First-principles data

CoNiTe2O2 (space group P4mm), -1.2% biaxial strain in the (001) plane
functional: r²SCAN
remark: doubtful
lowest optical phonon frequency at Γ (imaginary shown as negative): -323.3 1/cm